Calculated properties

Within RPBE//rev-vdW-DF2, the reaction SiO* → O* + Si* on Si-terminated Mo3Si(110) precovered with 11.8 O per nm² (A = 1.35 nm²) (remark: the layer has a lower arrangement that the search missed; the barrier may be too high, as the path starts above the reactants' lowest state; the saddle has no imaginary mode on a rigid slab; the surface itself rearranges; the layer rearranges into a higher form than its reference, and a lower one may exist; any barrier to entering the layer is left out) is found to have an energy of the transition state relative to the gas-phase reactant of -0.19 eV.

Within HSE06, N-doped amorphous In-Ga-O (one N_O, In:Ga = 1:5) (Ga–O bond distances of 1.84, 1.85 and 2.14 Å at this oxygen site before the defect is introduced) (remark: a learned potential made the glass; not checked against measurements, and a related check on crystals missed; one site in one model) is found to have a transition level above valence band (+1/-1) of 2.36 eV.

Within RPBE on rescaled rev-vdW-DF2 geometries, Rh in place of one Ti atom 4.2 Å below the Si-terminated C49-TiSi2(021) surface (axes a < c < b) (remark: the same calculation in rev-vdW-DF2 missed its lab check on pure metals; the real surface would probably be partly covered by its own adatoms) is found to have a substitution energy (Rh taken from solid Rh, Ti returned to solid Ti) of 1.61 eV and a segregation energy (from the like site 4.5 Å deep, negative if this site is favored) of 0.03 eV.

A Ti atom (bonded to 5 N at 2.08 to 2.14 Å and 1 O at 2.09 Å; bonded to the added O; 2.1 Å into the electrode from the electrode's outer plane) at O on N's site (in the electrode's outer plane) in a stack of monoclinic ZrO₂(010) sandwiched between TiN(001) electrodes was studied in LAK ΔSCF on r²SCAN geometries (remark: atoms' shifts narrowly missed their lab check; one small model of the interface; the stack has a lower, rebuilt form; the stack's own moments are left out), where its core-level Ti 2p3/2 binding energy (from the Fermi level, calibrated to one measured line) equals 454.94 eV and its core-level Ti 2p binding-energy shift (relative to the mean line inside the electrode without the defect) equals -0.06 eV.

Au on Ga's site in zinc-blende GaAs in F-43m (neutral, 2 unpaired electrons) was studied in r²SCAN + T-matrix and Boltzmann transport (remark: this method missed its lab check; leaves out scattering by the defect's spin or reorientation; rough, as its electronic state depends on the k-points; sensitive to a small gap between the defect's levels), where its threshold defect concentration (lowering the lattice thermal conductivity at 300 K by 10%) equals 1.8e+18 cm⁻³ and its threshold defect concentration (lowering the lattice thermal conductivity at 300 K by 50%) equals 5.2e+19 cm⁻³.

La on Hf's site next to Nb on Hf's site in monoclinic HfO2 in P21/c (in its lowest form at each charge) was studied in DD-r²SCAN (remark: not checked against measurements), where its relaxation volume (charge -1, Fermi level at the valence band top) equals 12.6 Å³ and its relaxation volume (charge -1, Fermi level at the conduction band bottom) equals 11.4 Å³.

penetration of atomic fluorine into the silicon-terminated (101̄2) surface of TaSi₂ (weakest-bound atom of a 4.9 atoms/nm² F adlayer (5 per supercell), from its preferred adsorption site to its preferred subsurface site in the top 2.15 Å, others still adsorbed) was studied in RPBE + harmonic transition-state theory on rescaled rev-vdW-DF2 geometries and vibrations (remark: not checked against measurements), where its log10 of the rate constant in s⁻¹ (200 °C) equals -29.7, its log10 of the rate constant in s⁻¹ (300 °C) equals -22.4 and its log10 of the rate constant in s⁻¹ (400 °C) equals -17.3.

Within r2SCAN, an O atom (bonded to 1 Ga and 3 Zn; 3.39 Å from the defect) at interstitial H (charge -1; as a hydroxyl; nearest metals Zn at 2.5 Å, Zn at 2.5 Å, Zn at 3.3 Å, Zn at 3.4 Å and Zn at 3.6 Å) in amorphous Ga-Zn oxide (Ga:Zn = 1:5) (remark: such values missed their lab check; a learned potential made the glass; it may ionize in a larger cell; metals trap two of the electrons, and in HSE06 such forms are almost never as stable as charge +1) is found to have a quadrupole coupling C_Q of ¹⁷O of 4.12 MHz and a field-gradient asymmetry η of 0.52.

a near-interface Al-O bond (regular, non-defective) in the Al₂SiO₅/GaN(0001) stack (1.4 Å into the amorphous Al2SiO5 from interface 1, the Ga face, (0001), of GaN against Al2SiO5, total charge 0, reaction: among the atoms of Al-O + HF, a step that breaks O-H, O-Al, O-Al, Al-F, Al-O and Al-F and forms O-H, Al-O, Al-F and Al-O) was studied in RPBE (remark: one path at one site in one model; a more direct path may be much lower; an end point may not be fully relaxed; more than one step, with one saddle converged; the path dips below its end; not checked against measurements), where its reverse barrier equals 0.61 eV.

Within BEEF-vdW + harmonic transition-state theory on rescaled rev-vdW-DF2 geometries and vibrations, outward hydrogen transport at the (100)-oriented molybdenum surface (10.1×10¹⁴ H atoms/cm² adlayer (8 per cell), weakest-bound atom, others on the surface, most stable site 2.15–4.3 Å deep → most stable site ≤ 2.15 Å deep, no tunneling correction) (remark: not checked against measurements) is found to have a log10 of the rate constant in s⁻¹ (200 °C) of 11.1, a log10 of the rate constant in s⁻¹ (300 °C) of 11.5 and a log10 of the rate constant in s⁻¹ (400 °C) of 11.8.

the aqueous conversion of [WO2(C7H4O3)(OH)(H2O)]⁻ (distorted octahedral, singlet, ligand bound by 1 carboxyl O and 1 phenolic O) to [WO2(C7H4O3)(OH)]⁻ (trigonal bipyramidal, singlet, ligand bound by 1 carboxyl O and 1 phenolic O) (balanced by liquid water; ligand, in any protonation state: salicylate) was studied in LC-ωPBE-D3(BJ)/SMD//B3LYP-D4 with no outer waters (remark: not checked against measurements), where its standard Gibbs energy change at 25 °C equals -1.6 kJ/mol.

The complex formed by a P dopant on a N site and a Mn dopant on a Ga site in wurtzite GaN in P6₃mc (charge +2, spin 1, about C3v symmetry, nucleus: Ga with 4 N at 1.94 to 1.98 Å, 4.82 Å from the atom with the most spin) was studied in HSE06 (remark: the isotropic part lacks core polarization), where its isotropic ⁶⁹Ga hyperfine coupling a equals 1.39 MHz and its axial ⁶⁹Ga hyperfine coupling b (A∥ = a + 2b) equals 0.40 MHz.

Within G0W0@ωB97X-D3(BJ)//ωB97X-D3(BJ), gaseous NbS2 (name: niobium disulfide) (remark: not checked against measurements) is found to have a binding energy of occupied level 7 (counted from the highest, with levels of like energy grouped) of 11.0 eV, a binding energy of occupied level 8 (counted from the highest, with levels of like energy grouped) of 19.7 eV and a binding energy of occupied level 9 (counted from the highest, with levels of like energy grouped) of 19.9 eV.

the aqueous [Bi(C₂H₈N₂)(OH)(H₂O)₄]²⁺ ion (distorted pentagonal bipyramidal, singlet, ligand bound by 2 amine N; ligand, in any protonation state: ethylenediamine) was studied in B3LYP-D4/C-PCM with no outer waters, where its O-H bond length of the most positive H equals 0.972 Å, its zero-point energy equals 583.7 kJ/mol and its coordination number of Bi equals 7.

Li-Y co-doped wurtzite ZnO with 4.17% Li and 4.17% Y on the cation sites (zero stress, one Zn₄₄Li₂Y₂O₄₈ SQS supercell, best unconstrained minimum-energy path found for switching 48 f.u.) was studied in r²SCAN+rVV10, where its volume per cation site (at the transition state) equals 24.05 Å³, its c/a ratio (at the transition state) equals 1.568 and its calculated band gap (at the transition state) equals 1.37 eV.

Within ωB97M-V//r²SCAN+rVV10, SiMe2(NMe2)2 adsorbed on bare In0.5Ga0.5As(110) (associative (non-dissociative) adsorption at 0.69 nm⁻²) (remark: the same calculation in r2SCAN+rVV10 missed its lab check; the alloy is an ordered stand-in) is found to have an adsorption energy (negative if bound) of -1.37 eV.